When Fe3YBa2O8 (space group P4/mmm, No. 123) (at 300 K) is calculated with r2SCAN+U, the phonon frequency below which 50% of the heat is carried for a grain size of 100 nm is 104 1/cm and the phonon frequency below which 90% of the heat is carried for a grain size of 100 nm is 351 1/cm.
When Ta2Sr3Li6O11 (space group Pmma, No. 51) (at 300 K) is calculated with r²SCAN, the phonon frequency below which 50% of the heat is carried for a grain size of 100 nm is 61 1/cm and the phonon frequency below which 90% of the heat is carried for a grain size of 100 nm is 201 1/cm.
When Sn3O4 (space group P4_2/mbc, No. 135) (at 300 K) is calculated with r²SCAN, the phonon frequency below which 50% of the heat is carried for a grain size of 100 nm is 51 1/cm and the phonon frequency below which 90% of the heat is carried for a grain size of 100 nm is 234 1/cm.
When VLiCl4 (space group P-1, No. 2) (at 300 K) is calculated with r2SCAN+U+rVV10, the phonon frequency below which 50% of the heat is carried for a grain size of 100 nm is 76 1/cm and the phonon frequency below which 90% of the heat is carried for a grain size of 100 nm is 169 1/cm.
We ran r²SCAN on TiAlYO5 (space group Pbam, No. 55) (at 300 K) and found that its phonon frequency below which 50% of the heat is carried for a grain size of 100 nm is 98 1/cm and its phonon frequency below which 90% of the heat is carried for a grain size of 100 nm is 370 1/cm.
When HfMnCuSe4 (space group Imma, No. 74) (at 300 K) is calculated with r²SCAN, the phonon frequency below which 50% of the heat is carried for a grain size of 100 nm is 39 1/cm and the phonon frequency below which 90% of the heat is carried for a grain size of 100 nm is 103 1/cm.
We ran r²SCAN on Ta2La2O7F2 (space group C2/m, No. 12) (at 300 K) and found that its phonon frequency below which 50% of the heat is carried for a grain size of 100 nm is 78 1/cm and its phonon frequency below which 90% of the heat is carried for a grain size of 100 nm is 308 1/cm.
When Ba2B2O5 (space group P21/c) (at 300 K) is calculated with r²SCAN, the phonon frequency below which 50% of the heat is carried for a grain size of 100 nm is 40 1/cm and the phonon frequency below which 90% of the heat is carried for a grain size of 100 nm is 108 1/cm.
When IrSnSe (space group P2_1/c, No. 14) (at 300 K) is calculated with r²SCAN, the phonon frequency below which 50% of the heat is carried for a grain size of 100 nm is 74 1/cm and the phonon frequency below which 90% of the heat is carried for a grain size of 100 nm is 132 1/cm.
When MnCo3Se4 (space group P-43m, No. 215) (at 600 K) is calculated with r²SCAN, the phonon frequency below which 50% of the heat is carried for a grain size of 100 nm is 49 1/cm and the phonon frequency below which 90% of the heat is carried for a grain size of 100 nm is 124 1/cm.
We ran r²SCAN on InAuS (space group P2_1/c, No. 14) (at 600 K) and found that its phonon frequency below which 50% of the heat is carried for a grain size of 100 nm is 39 1/cm and its phonon frequency below which 90% of the heat is carried for a grain size of 100 nm is 97 1/cm.
When AlFeO3 (space group Pna2_1, No. 33) (at 300 K) is calculated with r2SCAN+U, the phonon frequency below which 50% of the heat is carried for a grain size of 100 nm is 99 1/cm and the phonon frequency below which 90% of the heat is carried for a grain size of 100 nm is 236 1/cm.
When SrCa5Se6 (space group C2/m) (at 300 K) is calculated with r2SCAN+rVV10, the phonon frequency below which 50% of the heat is carried for a grain size of 100 nm is 85 1/cm and the phonon frequency below which 90% of the heat is carried for a grain size of 100 nm is 137 1/cm.
We ran r²SCAN on AlZn2AgO4 (space group I-42m, No. 121) (at 600 K) and found that its phonon frequency below which 50% of the heat is carried for a grain size of 100 nm is 95 1/cm and its phonon frequency below which 90% of the heat is carried for a grain size of 100 nm is 196 1/cm.
We ran r²SCAN on BeMgSi2P4 (space group I-4, No. 82) (at 300 K) and found that its phonon frequency below which 50% of the heat is carried for a grain size of 100 nm is 120 1/cm and its phonon frequency below which 90% of the heat is carried for a grain size of 100 nm is 239 1/cm.
We ran r2SCAN+rVV10 on AsSBr (space group P2_1/c, No. 14) (at 600 K) and found that its phonon frequency below which 50% of the heat is carried for a grain size of 100 nm is 35 1/cm and its phonon frequency below which 90% of the heat is carried for a grain size of 100 nm is 130 1/cm.